{"formula": "Ba4Cu3Au", "sg": "Pmm2, #25", "xc": "r²SCAN", "enthalpy of formation [eV per atom]": -0.18}
{"formula": "Sc2Cr2Ge2C", "sg": "I4/mmm, #139", "xc": "r²SCAN", "computed band gap [eV]": 0.00}